Simulation summary

[DD-r²SCANH] PbCuF4 (space group C2/m, No. 12): net magnetic moment = 0.2 μB/atom